Calculations on Ga_Zr-Ga_Zr in monoclinic ZrO₂ (space group P2₁/c) (charge -1, spin 1/2, about C1 symmetry, nucleus: Zr with 7 O at 2.03 to 2.29 Å, 2.2 Å from the atom with the most spin) with HSE06 hybrid DFT (remark: this charge is never the stable one; the isotropic part is numerically unsure by about 3 MHz; the isotropic part lacks core polarization) yield a principal ⁹¹Zr hyperfine value (smallest in size) of -0.08 MHz, a principal ⁹¹Zr hyperfine value (middle in size) of 3.43 MHz and a principal ⁹¹Zr hyperfine value (largest in size) of 4.17 MHz.